Relaxed structures from a DFT study of these cases:
- interstitial C in Au (Fm-3m)
- interstitial C next to a vacancy of Au in Au (Fm-3m)

They can include metastable forms and reference structures, such as a clean host or a free molecule. Learned potentials proposed many of the starting structures, and made any amorphous part.

A periodic cell (216 Au and 1 C atoms), relaxed in r2SCAN:
217
Lattice="0 12.3734 12.3734 12.3734 0 12.3734 12.3734 12.3734 0" pbc="T T T"
Au 6.203 6.203 0.005
Au 8.232 8.232 0.005
C 1.031 1.031 1.031
Au 6.197 4.131 2.067
Au 4.131 6.197 2.067
Au 8.252 6.184 2.072
Au 10.305 8.239 2.067
Au 6.184 8.252 2.072
Au 8.239 10.305 2.067
Au 6.197 2.067 4.131
Au 4.121 4.121 4.121
Au 8.252 4.125 4.125
Au 2.067 6.197 4.131
Au 6.186 6.186 4.129
Au 10.31 6.183 4.125
Au 8.25 8.25 4.129
Au 12.369 8.239 4.131
Au 4.125 8.252 4.125
Au 6.183 10.31 4.125
Au 10.315 10.315 4.121
Au 8.239 12.369 4.131
Au 12.367 12.367 4.153
Au 14.442 14.442 4.153
Au 6.203 0.005 6.203
Au 4.131 2.067 6.197
Au 8.252 2.072 6.184
Au 2.067 4.131 6.197
Au 6.186 4.129 6.186
Au 10.31 4.125 6.183
Au 0.005 6.203 6.203
Au 4.129 6.186 6.186
Au 8.249 6.187 6.187
Au 12.363 6.184 6.184
Au 6.187 8.249 6.187
Au 10.306 8.25 6.186
Au 14.43 8.232 6.203
Au 2.072 8.252 6.184
Au 4.125 10.31 6.183
Au 8.25 10.306 6.186
Au 12.369 10.305 6.197
Au 16.512 10.297 6.213
Au 6.184 12.363 6.184
Au 10.305 12.369 6.197
Au 14.441 12.368 6.195
Au 8.232 14.43 6.203
Au 12.368 14.441 6.195
Au 10.297 16.512 6.213
Au 8.232 0.005 8.232
Au 10.305 2.067 8.239
Au 8.25 4.129 8.25
Au 12.369 4.131 8.239
Au 6.187 6.187 8.249
Au 10.306 6.186 8.25
Au 14.43 6.203 8.232
Au 0.005 8.232 8.232
Au 4.129 8.25 8.25
Au 8.249 8.249 8.249
Au 2.067 10.305 8.239
Au 6.186 10.306 8.25
Au 4.131 12.369 8.239
Au 6.203 14.43 8.232
Au 6.184 2.072 8.252
Au 4.125 4.125 8.252
Au 2.072 6.184 8.252
Au 12.363 8.252 8.252
Au 16.497 8.252 8.252
Au 10.31 10.31 8.252
Au 14.432 10.312 8.255
Au 18.557 10.312 8.252
Au 8.252 12.363 8.252
Au 12.374 12.374 8.251
Au 16.497 12.377 8.255
Au 10.312 14.432 8.255
Au 14.435 14.435 8.251
Au 8.252 16.497 8.252
Au 12.377 16.497 8.255
Au 10.312 18.557 8.252
Au 8.239 2.067 10.305
Au 6.183 4.125 10.31
Au 10.315 4.121 10.315
Au 4.125 6.183 10.31
Au 8.25 6.186 10.306
Au 12.369 6.197 10.305
Au 16.512 6.213 10.297
Au 2.067 8.239 10.305
Au 6.186 8.25 10.306
Au 10.31 8.252 10.31
Au 14.432 8.255 10.312
Au 18.557 8.252 10.312
Au 4.121 10.315 10.315
Au 8.252 10.31 10.31
Au 12.373 10.314 10.314
Au 16.494 10.315 10.315
Au 20.596 10.297 10.297
Au 6.197 12.369 10.305
Au 10.314 12.373 10.314
Au 14.434 12.375 10.314
Au 18.554 12.377 10.312
Au 8.255 14.432 10.312
Au 12.375 14.434 10.314
Au 16.495 14.436 10.314
Au 6.213 16.512 10.297
Au 10.315 16.494 10.315
Au 14.436 16.495 10.314
Au 8.252 18.557 10.312
Au 12.377 18.554 10.312
Au 10.297 20.596 10.297
Au 8.239 4.131 12.369
Au 12.367 4.153 12.367
Au 6.184 6.184 12.363
Au 10.305 6.197 12.369
Au 14.441 6.195 12.368
Au 4.131 8.239 12.369
Au 8.252 8.252 12.363
Au 12.374 8.251 12.374
Au 16.497 8.255 12.377
Au 6.197 10.305 12.369
Au 10.314 10.314 12.373
Au 14.434 10.314 12.375
Au 18.554 10.312 12.377
Au 4.153 12.367 12.367
Au 8.251 12.374 12.374
Au 12.375 12.375 12.375
Au 16.496 12.375 12.375
Au 20.615 12.368 12.368
Au 6.195 14.441 12.368
Au 10.314 14.434 12.375
Au 14.434 14.434 12.375
Au 18.558 14.435 12.374
Au 22.656 14.442 12.367
Au 8.255 16.497 12.377
Au 12.375 16.496 12.375
Au 16.495 16.495 12.373
Au 10.312 18.554 12.377
Au 14.435 18.558 12.374
Au 12.368 20.615 12.368
Au 14.442 22.656 12.367
Au 14.442 4.153 14.442
Au 8.232 6.203 14.43
Au 12.368 6.195 14.441
Au 6.203 8.232 14.43
Au 10.312 8.255 14.432
Au 14.435 8.251 14.435
Au 8.255 10.312 14.432
Au 12.375 10.314 14.434
Au 16.495 10.314 14.436
Au 6.195 12.368 14.441
Au 10.314 12.375 14.434
Au 14.434 12.375 14.434
Au 18.558 12.374 14.435
Au 22.656 12.367 14.442
Au 4.153 14.442 14.442
Au 8.251 14.435 14.435
Au 12.375 14.434 14.434
Au 16.496 14.434 14.434
Au 20.615 14.441 14.441
Au 10.314 16.495 14.436
Au 14.434 16.496 14.434
Au 18.554 16.497 14.432
Au 12.374 18.558 14.435
Au 16.497 18.554 14.432
Au 14.441 20.615 14.441
Au 12.367 22.656 14.442
Au 22.624 16.558 14.457
Au 16.558 22.624 14.457
Au 24.607 14.576 14.576
Au 14.576 24.607 14.576
Au 10.297 6.213 16.512
Au 8.252 8.252 16.497
Au 12.377 8.255 16.497
Au 6.213 10.297 16.512
Au 10.315 10.315 16.494
Au 14.436 10.314 16.495
Au 8.255 12.377 16.497
Au 12.375 12.375 16.496
Au 16.495 12.373 16.495
Au 10.314 14.436 16.495
Au 14.434 14.434 16.496
Au 18.554 14.432 16.497
Au 12.373 16.495 16.495
Au 16.494 16.494 16.494
Au 20.596 16.512 16.512
Au 14.432 18.554 16.497
Au 18.557 18.557 16.497
Au 16.512 20.596 16.512
Au 22.624 14.457 16.558
Au 24.726 16.558 16.558
Au 14.457 22.624 16.558
Au 16.558 24.726 16.558
Au 10.312 8.252 18.557
Au 8.252 10.312 18.557
Au 12.377 10.312 18.554
Au 10.312 12.377 18.554
Au 14.435 12.374 18.558
Au 12.374 14.435 18.558
Au 16.497 14.432 18.554
Au 14.432 16.497 18.554
Au 18.557 16.497 18.557
Au 16.497 18.557 18.557
Au 20.618 18.564 18.564
Au 18.564 20.618 18.564
Au 10.297 10.297 20.596
Au 12.368 12.368 20.615
Au 14.441 14.441 20.615
Au 16.512 16.512 20.596
Au 18.564 18.564 20.618
Au 20.618 20.618 20.618
Au 16.558 14.457 22.624
Au 14.457 16.558 22.624
Au 24.726 22.624 22.624
Au 22.624 24.726 22.624
Au 14.442 12.367 22.656
Au 12.367 14.442 22.656
Au 14.576 14.576 24.607
Au 24.607 24.607 24.607
Au 16.558 16.558 24.726
Au 22.624 22.624 24.726

A periodic cell (216 Au and 1 C atoms), relaxed in r2SCAN:
217
Lattice="0 12.3734 12.3734 12.3734 0 12.3734 12.3734 12.3734 0" pbc="T T T"
C 2.062 2.062 2.062
Au 8.256 6.192 2.062
Au 10.306 8.242 2.062
Au 6.192 8.256 2.062
Au 8.242 10.306 2.062
Au 4.145 4.145 4.145
Au 8.259 4.129 4.129
Au 6.195 6.195 4.128
Au 10.312 6.185 4.126
Au 8.249 8.249 4.128
Au 12.369 8.239 4.129
Au 4.129 8.259 4.129
Au 6.185 10.312 4.126
Au 10.303 10.303 4.128
Au 8.239 12.369 4.129
Au 12.353 12.353 4.145
Au 14.436 14.436 4.241
Au 8.256 2.062 6.192
Au 6.195 4.128 6.195
Au 10.312 4.126 6.185
Au 4.128 6.195 6.195
Au 8.251 6.189 6.189
Au 12.372 6.185 6.185
Au 10.309 8.247 6.189
Au 14.436 8.242 6.192
Au 2.062 8.256 6.192
Au 6.189 8.251 6.189
Au 4.126 10.312 6.185
Au 8.247 10.309 6.189
Au 12.37 10.303 6.195
Au 6.185 12.372 6.185
Au 10.303 12.37 6.195
Au 14.436 12.356 6.216
Au 8.242 14.436 6.192
Au 12.356 14.436 6.216
Au 16.515 14.436 6.216
Au 14.436 16.515 6.216
Au 10.306 2.062 8.242
Au 8.249 4.128 8.249
Au 12.369 4.129 8.239
Au 10.309 6.189 8.247
Au 14.436 6.192 8.242
Au 4.128 8.249 8.249
Au 8.249 8.249 8.249
Au 12.37 8.249 8.249
Au 2.062 10.306 8.242
Au 6.189 10.309 8.247
Au 4.129 12.369 8.239
Au 8.249 12.37 8.249
Au 6.192 14.436 8.242
Au 6.192 2.062 8.256
Au 4.129 4.129 8.259
Au 2.062 6.192 8.256
Au 6.189 6.189 8.251
Au 10.309 10.309 8.251
Au 14.436 10.306 8.256
Au 18.562 10.309 8.251
Au 12.369 12.369 8.259
Au 16.503 12.369 8.259
Au 10.306 14.436 8.256
Au 14.436 14.436 8.261
Au 12.369 16.503 8.259
Au 10.309 18.562 8.251
Au 8.242 2.062 10.306
Au 6.185 4.126 10.312
Au 10.303 4.128 10.303
Au 4.126 6.185 10.312
Au 8.247 6.189 10.309
Au 12.37 6.195 10.303
Au 2.062 8.242 10.306
Au 6.189 8.247 10.309
Au 10.309 8.251 10.309
Au 14.436 8.256 10.306
Au 18.562 8.251 10.309
Au 4.128 10.303 10.303
Au 8.251 10.309 10.309
Au 12.372 10.312 10.312
Au 16.499 10.312 10.312
Au 20.62 10.309 10.309
Au 6.195 12.37 10.303
Au 10.312 12.372 10.312
Au 14.436 12.373 10.314
Au 18.559 12.372 10.312
Au 8.256 14.436 10.306
Au 12.373 14.436 10.314
Au 16.498 14.436 10.314
Au 10.312 16.499 10.312
Au 14.436 16.498 10.314
Au 8.251 18.562 10.309
Au 12.372 18.559 10.312
Au 10.309 20.62 10.309
Au 8.239 4.129 12.369
Au 12.353 4.145 12.353
Au 6.185 6.185 12.372
Au 10.303 6.195 12.37
Au 14.436 6.216 12.356
Au 4.129 8.239 12.369
Au 8.249 8.249 12.37
Au 12.369 8.259 12.369
Au 16.503 8.259 12.369
Au 6.195 10.303 12.37
Au 10.312 10.312 12.372
Au 14.436 10.314 12.373
Au 18.559 10.312 12.372
Au 4.145 12.353 12.353
Au 8.259 12.369 12.369
Au 12.375 12.375 12.375
Au 16.497 12.375 12.375
Au 20.612 12.369 12.369
Au 6.216 14.436 12.356
Au 10.314 14.436 12.373
Au 14.436 14.436 12.375
Au 18.557 14.436 12.373
Au 22.656 14.436 12.356
Au 8.259 16.503 12.369
Au 12.375 16.497 12.375
Au 16.497 16.497 12.375
Au 10.312 18.559 12.372
Au 14.436 18.557 12.373
Au 12.369 20.612 12.369
Au 14.436 22.656 12.356
Au 14.436 4.241 14.436
Au 8.242 6.192 14.436
Au 12.356 6.216 14.436
Au 16.515 6.216 14.436
Au 6.192 8.242 14.436
Au 10.306 8.256 14.436
Au 14.436 8.261 14.436
Au 8.256 10.306 14.436
Au 12.373 10.314 14.436
Au 16.498 10.314 14.436
Au 6.216 12.356 14.436
Au 10.314 12.373 14.436
Au 14.436 12.375 14.436
Au 18.557 12.373 14.436
Au 22.656 12.356 14.436
Au 4.241 14.436 14.436
Au 8.261 14.436 14.436
Au 12.375 14.436 14.436
Au 16.496 14.436 14.436
Au 20.61 14.436 14.436
Au 24.63 14.436 14.436
Au 6.216 16.515 14.436
Au 10.314 16.498 14.436
Au 14.436 16.496 14.436
Au 18.557 16.498 14.436
Au 22.656 16.515 14.436
Au 12.373 18.557 14.436
Au 16.498 18.557 14.436
Au 14.436 20.61 14.436
Au 12.356 22.656 14.436
Au 16.515 22.656 14.436
Au 14.436 24.63 14.436
Au 14.436 6.216 16.515
Au 12.369 8.259 16.503
Au 10.312 10.312 16.499
Au 14.436 10.314 16.498
Au 8.259 12.369 16.503
Au 12.375 12.375 16.497
Au 16.497 12.375 16.497
Au 6.216 14.436 16.515
Au 10.314 14.436 16.498
Au 14.436 14.436 16.496
Au 18.557 14.436 16.498
Au 22.656 14.436 16.515
Au 12.375 16.497 16.497
Au 16.497 16.497 16.497
Au 20.612 16.503 16.503
Au 24.726 16.518 16.518
Au 14.436 18.557 16.498
Au 18.559 18.559 16.499
Au 22.677 18.568 16.502
Au 16.503 20.612 16.503
Au 20.622 20.622 16.501
Au 14.436 22.656 16.515
Au 18.568 22.677 16.502
Au 16.518 24.726 16.518
Au 10.309 8.251 18.562
Au 8.251 10.309 18.562
Au 12.372 10.312 18.559
Au 10.312 12.372 18.559
Au 14.436 12.373 18.557
Au 12.373 14.436 18.557
Au 16.498 14.436 18.557
Au 14.436 16.498 18.557
Au 18.559 16.499 18.559
Au 22.677 16.502 18.568
Au 16.499 18.559 18.559
Au 20.62 18.562 18.562
Au 24.743 18.568 18.568
Au 18.562 20.62 18.562
Au 16.502 22.677 18.568
Au 18.568 24.743 18.568
Au 10.309 10.309 20.62
Au 12.369 12.369 20.612
Au 14.436 14.436 20.61
Au 16.503 16.503 20.612
Au 20.622 16.501 20.622
Au 18.562 18.562 20.62
Au 16.501 20.622 20.622
Au 20.622 20.622 20.622
Au 24.744 20.622 20.622
Au 20.622 24.744 20.622
Au 14.436 12.356 22.656
Au 12.356 14.436 22.656
Au 16.515 14.436 22.656
Au 14.436 16.515 22.656
Au 18.568 16.502 22.677
Au 16.502 18.568 22.677
Au 24.743 22.677 22.677
Au 22.677 24.743 22.677
Au 14.436 14.436 24.63
Au 16.518 16.518 24.726
Au 18.568 18.568 24.743
Au 20.622 20.622 24.744
Au 22.677 22.677 24.743
Au 24.726 24.726 24.726

A periodic cell (215 Au and 1 C atoms), relaxed in r2SCAN:
216
Lattice="0 12.3734 12.3734 12.3734 0 12.3734 12.3734 12.3734 0" pbc="T T T"
Au 2.027 2.027 0
Au 0 2.027 2.027
Au 2.079 0.073 2.079
Au 4.131 2.083 2.062
Au 6.185 4.131 2.066
Au 8.242 6.187 2.065
Au 10.31 8.246 2.064
Au 12.373 10.485 2.091
Au 4.139 0.005 4.139
Au 2.062 2.083 4.131
Au 6.188 2.069 4.128
Au 4.125 4.136 4.125
Au 8.246 4.13 4.128
Au 6.186 6.197 4.125
Au 10.308 6.187 4.132
Au 8.253 8.26 4.121
Au 6.186 10.309 4.122
Au 10.315 10.324 4.121
Au 14.431 10.324 4.121
Au 12.373 12.407 4.162
Au 6.187 -0.001 6.187
Au 4.128 2.069 6.188
Au 8.246 2.069 6.186
Au 2.066 4.131 6.185
Au 6.187 4.135 6.187
Au 10.307 4.131 6.189
Au 4.125 6.197 6.186
Au 8.249 6.197 6.187
Au 12.373 6.195 6.184
Au 6.187 8.254 6.187
Au 10.316 8.251 6.183
Au 14.431 8.251 6.183
Au 4.122 10.309 6.186
Au 8.251 10.309 6.188
Au 12.373 10.312 6.187
Au 16.496 10.309 6.188
Au 6.187 12.373 6.187
Au 10.302 12.378 6.194
Au 14.445 12.378 6.194
Au 12.373 14.443 6.194
Au 8.234 0.005 8.234
Au 6.186 2.069 8.246
Au 10.312 2.083 8.242
Au 4.128 4.13 8.246
Au 8.249 4.136 8.249
Au 12.373 4.135 8.246
Au 2.065 6.187 8.242
Au 6.187 6.197 8.249
Au 12.373 8.248 8.25
Au 10.312 10.309 8.249
Au 14.435 10.309 8.249
Au 8.247 12.371 8.247
Au 12.373 12.371 8.248
Au 16.499 12.371 8.247
Au 10.307 14.432 8.248
Au 14.44 14.432 8.248
Au 12.373 16.483 8.233
Au 10.313 6.188 8.254
Au 14.434 6.188 8.254
Au 4.121 8.26 8.253
Au 8.251 8.25 8.251
Au 16.495 8.25 8.251
Au 6.188 10.309 8.251
Au 18.559 10.309 8.251
Au 12.373 20.633 8.274
Au 10.294 0.073 10.294
Au 12.373 2.027 10.347
Au 8.242 2.083 10.312
Au 6.189 4.131 10.307
Au 10.318 4.114 10.318
Au 14.429 4.114 10.318
Au 4.132 6.187 10.308
Au 8.254 6.188 10.313
Au 12.373 6.18 10.316
Au 16.493 6.188 10.313
Au 2.064 8.246 10.31
Au 10.314 8.248 10.314
Au 14.432 8.248 10.314
Au 6.183 8.251 10.316
Au 18.563 8.251 10.316
Au 4.121 10.324 10.315
Au 8.249 10.309 10.312
Au 12.373 10.31 10.312
Au 16.498 10.309 10.312
Au 20.625 10.324 10.315
Au 6.194 12.378 10.302
Au 10.31 12.368 10.31
Au 14.436 12.368 10.31
Au 18.553 12.378 10.302
Au 8.248 14.432 10.307
Au 12.373 14.427 10.308
Au 16.499 14.432 10.307
Au 10.301 16.479 10.301
Au 14.446 16.479 10.301
Au 12.373 18.503 10.275
Au 10.31 20.62 10.31
Au 10.347 2.027 12.373
Au 8.246 4.135 12.373
Au 12.373 4.099 12.373
Au 16.501 4.135 12.373
Au 6.184 6.195 12.373
Au 10.316 6.18 12.373
Au 14.43 6.18 12.373
Au 18.563 6.195 12.373
Au 8.25 8.248 12.373
Au 12.373 8.248 12.373
Au 16.497 8.248 12.373
Au 6.187 10.312 12.373
Au 10.312 10.31 12.373
Au 14.435 10.31 12.373
Au 18.56 10.312 12.373
Au 2.091 10.485 12.373
Au 22.656 10.485 12.373
Au 4.162 12.407 12.373
Au 8.248 12.371 12.373
Au 12.373 12.37 12.373
Au 16.499 12.371 12.373
Au 20.585 12.407 12.373
Au 6.194 14.443 12.373
Au 10.308 14.427 12.373
Au 14.439 14.427 12.373
Au 18.553 14.443 12.373
Au 8.233 16.483 12.373
Au 12.373 16.478 12.373
Au 16.514 16.483 12.373
Au 10.275 18.503 12.373
Au 14.472 18.503 12.373
Au 12.373 20.415 12.373
Au 8.274 20.633 12.373
Au 16.473 20.633 12.373
C 12.373 22.484 12.373
Au 10.318 4.114 14.429
Au 14.429 4.114 14.429
Au 8.254 6.188 14.434
Au 12.373 6.18 14.43
Au 16.493 6.188 14.434
Au 10.314 8.248 14.432
Au 14.432 8.248 14.432
Au 6.183 8.251 14.431
Au 18.563 8.251 14.431
Au 4.121 10.324 14.431
Au 8.249 10.309 14.435
Au 12.373 10.31 14.435
Au 16.498 10.309 14.435
Au 20.625 10.324 14.431
Au 6.194 12.378 14.445
Au 10.31 12.368 14.436
Au 14.436 12.368 14.436
Au 18.553 12.378 14.445
Au 8.248 14.432 14.44
Au 12.373 14.427 14.439
Au 16.499 14.432 14.44
Au 20.616 14.456 14.435
Au 10.301 16.479 14.446
Au 14.446 16.479 14.446
Au 18.562 16.505 14.439
Au 16.505 18.56 14.439
Au 14.437 20.62 14.437
Au 22.668 12.447 14.453
Au 12.373 18.503 14.472
Au 12.373 4.135 16.501
Au 10.313 6.188 16.493
Au 14.434 6.188 16.493
Au 12.373 8.248 16.497
Au 8.251 8.25 16.495
Au 16.495 8.25 16.495
Au 6.188 10.309 16.496
Au 10.312 10.309 16.498
Au 14.435 10.309 16.498
Au 8.247 12.371 16.499
Au 12.373 12.371 16.499
Au 16.499 12.371 16.499
Au 20.608 12.378 16.513
Au 10.307 14.432 16.499
Au 14.44 14.432 16.499
Au 18.559 14.443 16.501
Au 22.685 14.456 16.504
Au 12.373 16.483 16.514
Au 16.501 16.503 16.501
Au 20.622 16.509 16.498
Au 14.439 18.56 16.505
Au 18.56 18.571 16.498
Au 12.373 20.633 16.473
Au 16.494 20.633 16.494
Au 12.373 6.195 18.563
Au 10.316 8.251 18.563
Au 14.431 8.251 18.563
Au 8.251 10.309 18.559
Au 12.373 10.312 18.56
Au 10.302 12.378 18.553
Au 14.445 12.378 18.553
Au 12.373 14.443 18.553
Au 16.501 14.443 18.559
Au 20.619 14.443 18.561
Au 14.439 16.505 18.562
Au 18.56 16.509 18.56
Au 22.681 16.505 18.558
Au 16.498 18.571 18.56
Au 20.622 18.571 18.56
Au 18.56 20.627 18.56
Au 10.315 10.324 20.625
Au 14.431 10.324 20.625
Au 12.373 12.407 20.585
Au 16.513 12.378 20.608
Au 18.561 14.443 20.619
Au 14.435 14.456 20.616
Au 16.498 16.509 20.622
Au 20.619 16.503 20.619
Au 18.56 18.571 20.622
Au 22.682 18.56 20.615
Au 20.626 20.633 20.626
Au 12.373 10.485 22.656
Au 14.453 12.447 22.668
Au 16.504 14.456 22.685
Au 18.558 16.505 22.681
Au 20.615 18.56 22.682

A periodic cell (215 Au and 1 C atoms), relaxed in r2SCAN:
216
Lattice="0 12.3734 12.3734 12.3734 0 12.3734 12.3734 12.3734 0" pbc="T T T"
Au 2.109 2.118 0.031
Au 8.196 8.205 0.03
Au 0.103 0.146 0.209
Au 10.168 10.211 0.21
Au 2.118 0.026 2.134
Au 4.148 2.078 2.08
Au 6.19 4.124 2.065
Au 2.08 4.156 2.08
Au 8.235 6.165 2.079
Au 6.158 8.233 2.08
Au 10.287 8.196 2.133
Au 8.201 10.316 2.135
Au 12.353 10.334 2.092
Au 12.371 14.486 2.135
Au 6.191 2.063 4.125
Au 4.127 4.13 4.134
Au 8.25 4.122 4.125
Au 6.183 6.186 4.133
Au 10.316 6.171 4.144
Au 12.371 8.257 4.128
Au 14.429 10.315 4.128
Au 10.305 10.354 4.077
Au 8.288 12.38 4.09
Au 12.333 12.382 4.077
Au 16.515 12.37 4.145
Au 10.306 14.396 4.088
Au 8.239 8.248 4.152
Au 14.438 14.448 4.152
Au 8.237 2.075 6.168
Au 6.182 4.131 6.187
Au 10.316 4.139 6.177
Au 4.126 6.186 6.188
Au 8.25 6.193 6.191
Au 12.383 6.194 6.187
Au 2.073 8.24 6.169
Au 6.191 8.255 6.192
Au 10.315 8.254 6.19
Au 14.433 8.253 6.185
Au 8.257 10.324 6.176
Au 12.364 10.322 6.166
Au 16.492 10.303 6.187
Au 10.313 12.372 6.161
Au 14.432 12.371 6.19
Au 18.548 12.37 6.177
Au 8.256 14.43 6.175
Au 12.361 14.429 6.175
Au 16.493 14.436 6.191
Au 14.431 16.495 6.192
Au 8.196 0.02 8.204
Au 6.163 2.077 8.24
Au 10.293 2.117 8.204
Au 12.379 4.135 8.246
Au 8.236 4.15 8.24
Au 14.436 6.192 8.247
Au 0.017 8.202 8.205
Au 4.147 8.241 8.241
Au 16.494 8.25 8.247
Au 12.373 8.258 8.246
Au 2.111 10.296 8.205
Au 6.196 10.318 8.249
Au 10.313 10.318 8.242
Au 14.428 10.313 8.246
Au 18.551 10.307 8.246
Au 4.133 12.379 8.247
Au 8.257 12.375 8.244
Au 12.368 12.373 8.242
Au 6.194 14.436 8.246
Au 10.311 14.429 8.244
Au 8.25 16.493 8.246
Au 12.368 16.49 8.249
Au 14.445 18.54 8.241
Au 10.307 18.553 8.247
Au 6.19 6.193 8.253
Au 10.316 6.196 8.251
Au 8.254 8.258 8.25
Au 16.491 12.371 8.251
Au 14.428 14.432 8.25
Au 16.494 16.496 8.253
Au 10.178 0.135 10.201
Au 0.118 10.195 10.202
Au 8.196 2.117 10.301
Au 12.381 2.087 10.323
Au 10.309 4.135 10.305
Au 14.441 4.135 10.31
Au 8.252 6.191 10.319
Au 12.373 6.191 10.313
Au 16.496 6.191 10.303
Au 2.111 8.202 10.3
Au 18.551 8.246 10.31
Au 6.194 8.251 10.316
Au 10.313 8.253 10.312
Au 14.432 8.254 10.309
Au 4.131 10.31 10.311
Au 8.253 10.315 10.312
Au 12.371 10.315 10.311
Au 16.496 10.313 10.313
Au 20.6 10.306 10.323
Au 2.087 12.383 10.314
Au 6.19 12.374 10.312
Au 10.313 12.373 10.311
Au 14.433 12.373 10.312
Au 18.552 12.378 10.305
Au 4.133 14.442 10.311
Au 8.254 14.432 10.31
Au 12.371 14.433 10.312
Au 16.495 14.434 10.319
Au 10.312 16.496 10.312
Au 14.435 16.492 10.316
Au 18.547 16.512 10.321
Au 16.512 18.548 10.319
Au 8.244 18.553 10.311
Au 12.376 18.555 10.311
Au 10.303 20.599 10.314
Au 12.377 4.128 12.386
Au 16.512 4.141 12.37
Au 10.312 6.184 12.376
Au 14.433 6.195 12.372
Au 18.546 6.174 12.37
Au 4.135 8.244 12.38
Au 8.253 8.252 12.375
Au 12.371 8.252 12.374
Au 16.492 8.253 12.372
Au 2.083 10.312 12.389
Au 6.189 10.313 12.375
Au 10.313 10.313 12.372
Au 14.434 10.315 12.374
Au 18.559 10.309 12.386
Au 4.128 12.382 12.384
Au 8.252 12.373 12.373
Au 12.373 12.373 12.372
Au 16.502 12.374 12.376
Au 20.626 12.371 12.408
Au 6.193 14.436 12.372
Au 10.313 14.434 12.373
Au 14.434 14.433 12.375
Au 18.57 14.432 12.387
Au 22.689 14.433 12.408
Au 8.251 16.493 12.372
Au 12.373 16.497 12.375
Au 16.502 16.491 12.385
Au 20.627 16.489 12.387
Au 10.305 18.558 12.384
Au 14.442 18.551 12.379
Au 18.569 18.558 12.385
Au 12.374 20.604 12.389
Au 8.252 6.183 14.438
Au 12.367 6.19 14.439
Au 16.495 6.192 14.439
Au 6.192 8.247 14.438
Au 10.311 8.252 14.435
Au 14.432 8.255 14.436
Au 8.252 10.311 14.434
Au 12.373 10.313 14.436
Au 16.496 10.319 14.439
Au 6.193 12.372 14.437
Au 10.313 12.373 14.435
Au 14.434 12.375 14.434
Au 18.57 12.38 14.443
Au 8.253 14.434 14.434
Au 12.375 14.434 14.434
Au 16.502 14.434 14.438
Au 20.682 14.377 14.425
Au 10.315 16.493 14.437
Au 14.439 16.494 14.438
Au 18.564 16.495 14.441
Au 22.68 16.488 14.443
Au 12.377 18.554 14.444
Au 16.499 18.56 14.441
Au 14.435 20.624 14.433
Au 16.506 22.682 14.444
Au 14.432 6.191 16.5
Au 8.25 8.248 16.496
Au 12.369 8.252 16.497
Au 16.495 8.254 16.5
Au 10.312 10.313 16.499
Au 14.434 10.317 16.497
Au 18.549 10.326 16.518
Au 8.251 12.371 16.496
Au 12.373 12.374 16.499
Au 16.5 12.385 16.495
Au 10.315 14.435 16.496
Au 14.438 14.436 16.496
Au 18.58 14.432 16.488
Au 12.384 16.495 16.497
Au 16.504 16.494 16.498
Au 20.628 16.479 16.489
Au 24.733 16.511 16.519
Au 14.44 18.562 16.498
Au 18.566 18.555 16.498
Au 22.674 18.559 16.495
Au 16.497 20.619 16.498
Au 18.564 22.676 16.497
Au 8.244 10.308 18.554
Au 12.376 10.311 18.562
Au 16.511 10.32 18.55
Au 10.306 12.38 18.559
Au 14.44 12.38 18.556
Au 18.564 12.385 18.564
Au 12.378 14.442 18.554
Au 16.502 14.44 18.559
Au 14.442 16.498 18.561
Au 18.567 16.493 18.555
Au 22.674 16.495 18.563
Au 24.74 18.549 18.55
Au 16.5 18.559 18.559
Au 20.62 18.558 18.559
Au 18.562 20.617 18.561
Au 22.68 20.619 18.556
Au 10.301 10.31 20.609
Au 12.376 12.385 20.609
Au 14.432 14.434 20.63
Au 16.5 16.497 20.618
Au 18.563 18.56 20.618
Au 20.625 20.627 20.63
Au 18.564 16.496 22.676
C 23.706 23.727 23.785
